Calculated properties

(100) tetragonal erbium tantalum oxide ErTaO4 surface (I-4m2), slab thickness = 8.0 Å; PBEsol; VBM depth below vacuum: 6.02 eV